Computed values

Within DFT (r2SCAN), the (01-15) surface of CaNd3Te4 (R-3m) is found to have a surface energy of 0.52 J/m². The (010) surface of triclinic WO3 (P-1) was studied in DFT (r2SCAN), where its surface energy equals 0.65 J/m².